Simulation summary

According to scalar-relativistic r2SCAN, a free pair of neutral sulfur and chlorine atoms (for the lowest-energy unrestricted determinant found) has a mean-square total spin ⟨S²⟩ at a distance of 1 Å of 0.76, a mean-square total spin ⟨S²⟩ at a distance of 1.1 Å of 0.76, a mean-square total spin ⟨S²⟩ at a distance of 1.2 Å of 0.76, a mean-square total spin ⟨S²⟩ at a distance of 1.3 Å of 0.76, a mean-square total spin ⟨S²⟩ at a distance of 1.4 Å of 0.76 and a mean-square total spin ⟨S²⟩ at a distance of 1.5 Å of 0.76.
At the scalar-relativistic r2SCAN level, an isolated pair of neutral Au and Bi atoms (lowest electronic state found, spin-unrestricted) shows a mean-square total spin ⟨S²⟩ at a distance of 1 Å of 0.00, a mean-square total spin ⟨S²⟩ at a distance of 1.1 Å of 0.00, a mean-square total spin ⟨S²⟩ at a distance of 1.2 Å of 0.00, a mean-square total spin ⟨S²⟩ at a distance of 1.3 Å of 2.01, a mean-square total spin ⟨S²⟩ at a distance of 1.4 Å of 2.01 and a mean-square total spin ⟨S²⟩ at a distance of 1.5 Å of 2.01.
At the scalar-relativistic r2SCAN level, a free pair of neutral phosphorus and indium atoms (for the lowest-energy unrestricted determinant found) shows a mean-square total spin ⟨S²⟩ at a distance of 2 Å of 2.01 and a mean-square total spin ⟨S²⟩ at a distance of 2.2 Å of 2.01.
At the scalar-relativistic r2SCAN level, a free pair of neutral helium and cobalt atoms (for the lowest-energy unrestricted determinant found) shows a mean-square total spin ⟨S²⟩ at a distance of 2 Å of 3.76, a mean-square total spin ⟨S²⟩ at a distance of 2.2 Å of 3.75, a mean-square total spin ⟨S²⟩ at a distance of 2.4 Å of 3.75, a mean-square total spin ⟨S²⟩ at a distance of 2.6 Å of 3.75 and a mean-square total spin ⟨S²⟩ at a distance of 2.8 Å of 3.75.
At the scalar-relativistic r2SCAN level, a free pair of neutral manganese and barium atoms (for the lowest-energy unrestricted determinant found) shows a mean-square total spin ⟨S²⟩ at a distance of 2.2 Å of 4.48, a mean-square total spin ⟨S²⟩ at a distance of 2.4 Å of 4.86 and a mean-square total spin ⟨S²⟩ at a distance of 2.6 Å of 5.15.
According to scalar-relativistic r2SCAN, a free pair of neutral germanium and silver atoms (for the lowest-energy unrestricted determinant found) has a mean-square total spin ⟨S²⟩ at a distance of 2.2 Å of 0.76.
At the scalar-relativistic r2SCAN level, a free pair of neutral cobalt and krypton atoms (for the lowest-energy unrestricted determinant found) shows a mean-square total spin ⟨S²⟩ at a distance of 1.2 Å of 0.75, a mean-square total spin ⟨S²⟩ at a distance of 1.3 Å of 0.75, a mean-square total spin ⟨S²⟩ at a distance of 1.4 Å of 0.76, a mean-square total spin ⟨S²⟩ at a distance of 1.5 Å of 0.76, a mean-square total spin ⟨S²⟩ at a distance of 1.6 Å of 0.79 and a mean-square total spin ⟨S²⟩ at a distance of 1.8 Å of 1.09.
At the scalar-relativistic r2SCAN level, a free pair of neutral boron and rhodium atoms (for the lowest-energy unrestricted determinant found) shows a mean-square total spin ⟨S²⟩ at a distance of 0.125 Å of 2.00, a mean-square total spin ⟨S²⟩ at a distance of 0.15 Å of 2.00, a mean-square total spin ⟨S²⟩ at a distance of 0.2 Å of 2.00, a mean-square total spin ⟨S²⟩ at a distance of 0.25 Å of 0.00, a mean-square total spin ⟨S²⟩ at a distance of 0.3 Å of 0.00 and a mean-square total spin ⟨S²⟩ at a distance of 0.35 Å of 0.00.